Calculated properties

## aqueous conversion of [Zr(C2O4)2(OH)(H2O)3]⁻ (square antiprismatic, singlet, ligand bound by 4 carboxyl O) to [Zr(C2O4)2(OH)(H2O)2]⁻ (pentagonal bipyramidal, singlet, ligand bound by 4 carboxyl O), balanced by liquid water; ligand, in any protonation state: oxalate
ωB97M-V/SMD//B3LYP-D4 with 12 explicit outer waters and a learned potential's vibrations results
remark: not checked against measurements; unsure by about 10 kJ/mol
standard Gibbs energy change at 25 °C: 15.0 kJ/mol